Calculated properties

Compound & Space group & Theory & Volume [Å³ per atom] \\
\hline
monoclinic Ni2CuO4 & P2/m & r2SCAN meta-GGA & 10.1 \\